harmonic transition-state theory on rev-vdW-DF2 predicts that I loss from Al(CH<sub>3</sub>)<sub>2</sub>ClI* to give Al(CH<sub>3</sub>)<sub>2</sub>Cl* and I* on the Al-terminated (001) facet of θ-CuAl<sub>2</sub> already covered by 8.2 Cl adatoms per nm² (surface cell area 1.46 nm²) (remark: this method missed its lab check on clean surfaces' barriers; the surface itself rearranges; the layer rearranges into a higher form than its reference, and a lower one may exist; only an estimate, as no saddle converged) has a log10 of the forward rate constant in s⁻¹ at 200 °C of 9.5, a log10 of the forward rate constant in s⁻¹ at 300 °C of 10.2, a log10 of the forward rate constant in s⁻¹ at 400 °C of 10.7 and a 300 °C reverse rate constant per site at unit coverages, log10(k/s⁻¹) of 9.5.
harmonic transition-state theory on rev-vdW-DF2 predicts that BHCl* dissociation to BH* + Cl* at the (111) surface of copper (remark: this method missed its lab check on barriers) has a log10 of the forward rate constant in s⁻¹ at 200 °C of 7.7, a log10 of the forward rate constant in s⁻¹ at 300 °C of 8.6, a log10 of the forward rate constant in s⁻¹ at 400 °C of 9.2 and a 300 °C reverse rate constant per site at unit coverages, log10(k/s⁻¹) of 9.1.
harmonic transition-state theory on optB88-vdW//rev-vdW-DF2 predicts that the reaction SiH2Br2* → SiH2Br* + Br* on Si-terminated hexagonal MoSi2(10-11) (remark: the same calculation in rev-vdW-DF2 missed its lab check on barriers; the saddle is mainly another motion than the bond's breaking; further bonds break past the saddle) has a log10 of the forward rate constant in s⁻¹ at 200 °C of 9.2, a log10 of the forward rate constant in s⁻¹ at 300 °C of 9.6, a log10 of the forward rate constant in s⁻¹ at 400 °C of 10.0 and a log10 of the reactive uptake coefficient per gas-surface collision at T = 300 °C of -2.0.
harmonic transition-state theory on RPBE//rev-vdW-DF2 predicts that scission of surface-bound AlH(CH<sub>3</sub>)<sub>2</sub> into surface-bound AlH(CH<sub>3</sub>) and CH<sub>3</sub> on the Al/Sc termination of Al<sub>3</sub>Sc(111) has a log10 of the forward rate constant in s⁻¹ at 200 °C of 7.8, a log10 of the forward rate constant in s⁻¹ at 300 °C of 8.7, a log10 of the forward rate constant in s⁻¹ at 400 °C of 9.3, a 300 °C reverse rate constant per site at unit coverages, log10(k/s⁻¹) of 7.8 and a log10 of the reactive uptake coefficient per gas-surface collision at T = 300 °C of -1.4.
harmonic transition-state theory on rev-vdW-DF2 predicts that transfer of one H atom from adsorbed cyclo[CH<sub>2</sub>CH<sub>2</sub>CH<sub>2</sub>CHCH] to the surface, giving cyclo[CH<sub>2</sub>CH<sub>2</sub>CHCHCH]*, on the silicon-terminated (111) facet of NiSi<sub>2</sub> (remark: this method missed its lab check on barriers) has a log10 of the forward rate constant in s⁻¹ at 200 °C of 4.4, a log10 of the forward rate constant in s⁻¹ at 300 °C of 6.0, a log10 of the forward rate constant in s⁻¹ at 400 °C of 7.2, a 300 °C reverse rate constant per site at unit coverages, log10(k/s⁻¹) of 7.0 and a log10 of the reactive uptake coefficient per gas-surface collision at T = 300 °C of -2.1.
harmonic transition-state theory on RPBE//rev-vdW-DF2 predicts that the formation of cyclo[C(CH<sub>3</sub>)(SiH<sub>2</sub>)CHCHCHCH]* and H* from cyclo[C(CH<sub>3</sub>)(SiH<sub>3</sub>)CHCHCHCH]* on the Si termination of PtSi(011) (lattice constants b < a < c) (remark: the barrier may be too low, as DFT didn't follow the whole path) has a log10 of the forward rate constant in s⁻¹ at 200 °C of 7.8, a log10 of the forward rate constant in s⁻¹ at 300 °C of 8.5, a log10 of the forward rate constant in s⁻¹ at 400 °C of 9.0, a 300 °C reverse rate constant per site at unit coverages, log10(k/s⁻¹) of -0.7 and a log10 of the reactive uptake coefficient per gas-surface collision at T = 300 °C of -6.7.
harmonic transition-state theory on RPBE//rev-vdW-DF2 gives the reaction Ru(tmm)(CO)3* + O* → Ru(CH2C(CH)CH2)(CO)3* + OH* on Ru(0001) precovered with 10.1 O per nm² (1.59 nm² cell, tmm: trimethylenemethane) (remark: may be too fast, as any rise to the separated fragments isn't counted) a log10 k<sub>fwd</sub> (s⁻¹ per site, unit coverages) at 200 °C of -5.9, a log10 k<sub>fwd</sub> (s⁻¹ per site, unit coverages) at 300 °C of -2.7 and a log10 k<sub>fwd</sub> (s⁻¹ per site, unit coverages) at 400 °C of -0.4.
harmonic transition-state theory on r²SCAN+rVV10//rev-vdW-DF2 predicts that the surface reaction WO(OH)_ads + H_ads → WO_ads + H<sub>2</sub>O_ads on Si-terminated tetragonal WSi<sub>2</sub>(112) (remark: the same calculation in rev-vdW-DF2 missed its lab check on barriers; the saddle is only one stage's, and another may be higher; DFT didn't follow the whole path) has a log10 k<sub>fwd</sub> (s⁻¹ per site, unit coverages) at 200 °C of -7.8, a log10 k<sub>fwd</sub> (s⁻¹ per site, unit coverages) at 300 °C of -4.3, a log10 k<sub>fwd</sub> (s⁻¹ per site, unit coverages) at 400 °C of -1.8 and a 300 °C reverse rate constant per site at unit coverages, log10(k/s⁻¹) of 8.4.
harmonic transition-state theory on rev-vdW-DF2 predicts that the SiI* + H* → HI* + Si* step on the Co/Si-terminated (100) facet of CoSi (remark: this method missed its lab check on barriers; the saddle is mainly another motion than the bond's breaking) has a log10 k<sub>fwd</sub> (s⁻¹ per site, unit coverages) at 200 °C of 1.0, a log10 k<sub>fwd</sub> (s⁻¹ per site, unit coverages) at 300 °C of 3.3, a log10 k<sub>fwd</sub> (s⁻¹ per site, unit coverages) at 400 °C of 4.8 and a 300 °C reverse rate constant per site at unit coverages, log10(k/s⁻¹) of 13.1.
harmonic transition-state theory on RPBE//rev-vdW-DF2 gives the reaction CH2CHCHCH2O* → CH2CHCHCH2* + O* on Rh(211) a log10 of the forward rate constant in s⁻¹ at 200 °C of 5.7, a log10 of the forward rate constant in s⁻¹ at 300 °C of 7.1, a log10 of the forward rate constant in s⁻¹ at 400 °C of 8.1 and a 300 °C reverse rate constant per site at unit coverages, log10(k/s⁻¹) of -1.8.
harmonic transition-state theory on optB88-vdW//rev-vdW-DF2 predicts that the reaction Ta(CH3NCH2)(N(CH3)2)* → Ta(N(CH3)2)* + CH3NCH2* on Al-terminated Al3Ta(110) (remark: the same calculation in rev-vdW-DF2 missed its lab check on barriers; a much lower path may exist) has a log10 of the forward rate constant in s⁻¹ at 200 °C of -6.7, a log10 of the forward rate constant in s⁻¹ at 300 °C of -3.2, a log10 of the forward rate constant in s⁻¹ at 400 °C of -0.7 and a 300 °C reverse rate constant per site at unit coverages, log10(k/s⁻¹) of 7.6.
harmonic transition-state theory on RPBE//rev-vdW-DF2 predicts that SiF2I2* decomposition to SiFI2* + F* on the Si termination of C49-TiSi2(021) in the a < c < b cell setting (remark: the path may rise further; only an estimate, as no saddle converged; the reactant is unbound in this method, so this means little) has a log10 of the forward rate constant in s⁻¹ at 200 °C of 3.7, a log10 of the forward rate constant in s⁻¹ at 300 °C of 5.2 and a log10 of the forward rate constant in s⁻¹ at 400 °C of 6.3.